First-principles data

r²SCAN+rVV10 run on N,N-dimethyltrimethylsilylamine on a bare GaSb(110) slab, molecularly adsorbed at 0.63 per nm² finished: shortest N-Ga bond length between adsorbate and surface = 2.18 Å, largest adsorption-induced change in Si-N bond length = 0.099 Å, largest adsorption-induced change in C-N bond length = 0.036 Å, largest adsorption-induced change in Si-C bond length = -0.022 Å